With SCAN, we obtain for As₂Ba₃BiNa₃ (space group P6̄2m) (remark: doubtful: it includes the strain energy of another functional's geometry) a formation energy of -1.0 eV per atom. With r²SCAN, we obtain for Bi₂O₈PTa (space group P2/c) a formation energy of -2.2 eV per atom. With PET-OMat-S (machine-learned potential), we obtain for Cu₂Mn₃Zn₃ (space group Immm) a formation energy of 0.0 eV per atom. With r²SCAN, we obtain for MgTaRh2 (space group P4/mmm) (remark: doubtful: it relaxed to a cell whose proportions differ from the given one's by over 8%) a formation energy of -0.6 eV per atom. With GGA-PBEsol, we obtain for As₅B₂Ga₂In (space group R3m) a formation energy of 0.1 eV per atom. With r²SCAN, we obtain for epsilon-Mn₄N a formation energy of -0.2 eV per atom. Measurements on it find a formation enthalpy of -30 kcal/mol (298 K). Calculations on Cl₄CoCu₂ (space group I4̄2m) with GGA-PBEsol yield a formation energy of -0.5 eV per atom. Calculations on AlB2-type TaB2 (space group P6/mmm) with RPA@r²SCAN yield a formation energy of -0.7 eV per atom. Experiment gives it a formation enthalpy of -209.2 kJ/mol (hexagonal, 298 K). With r²SCAN, we obtain for Ag₂F₁₄ZnZr₂ (space group C2/m) a formation energy of -3.0 eV per atom. With MS-PBEl, we obtain for AlAu₃Mg₄ (space group R3̄m) a formation energy of -0.5 eV per atom. Calculations on Ca₃Hf₂Te₇ (space group I4/mmm) with SCAN (remark: doubtful: it includes the strain energy of another functional's geometry) yield a formation energy of -1.0 eV per atom. With vdW-DF-cx, we obtain for NiPt₂Si₃Zr₃ (space group Imm2) (remark: doubtful: it includes the strain energy of another functional's geometry) a formation energy of -1.0 eV per atom. Calculations on Ge₂NbSi₂Ti (space group F222) with GGA-PBEsol yield a formation energy of -0.5 eV per atom. Calculations on Co₅Mo₃ (space group P4/mmm) with SevenNet-l3i5 (machine-learned potential) (remark: not the ground state; doubtful: it relaxed to a cell whose proportions differ from the given one's by over 8%) yield a formation energy of 0.0 eV per atom. With DFT-LDA, we obtain for CdS₅Sr₄ (space group I4/m) (remark: doubtful: it includes the strain energy of another functional's geometry) a formation energy of -2.1 eV per atom. Calculations on Mo₇W (space group Fm3̄m) with rVV10 yield a formation energy of 0.4 eV per atom. With N12, we obtain for InNi₇O₁₂ (space group Im3̄) (remark: doubtful) a formation energy of -0.7 eV per atom. Calculations on HfMo₂O₈Ta (space group C2/m) with MS-PBEl (remark: doubtful: it includes the strain energy of another functional's geometry) yield a formation energy of -2.3 eV per atom. Calculations on MoNbTe₆Ti (space group P3m1) with rev-vdW-DF2 yield a formation energy of -0.4 eV per atom. Calculations on As₃Ga₄In₄P₅ (space group Pmm2) with WC (remark: doubtful: it includes the strain energy of another functional's geometry) yield a formation energy of -0.3 eV per atom. Calculations on CrNi₃ (space group Pmmm) with r²SCAN (remark: doubtful) yield a formation energy of 0.1 eV per atom. With TPSS, we obtain for GaInTi₂ (space group P4/mmm) a formation energy of -0.4 eV per atom. Calculations on S₆Sc₂Ta₃ (space group R32) with GGA-PBEsol yield a formation energy of -1.4 eV per atom. Calculations on Au4Ge (space group I-42m) with HSE (remark: doubtful: it includes the strain energy of another functional's geometry) yield a formation energy of 0.1 eV per atom.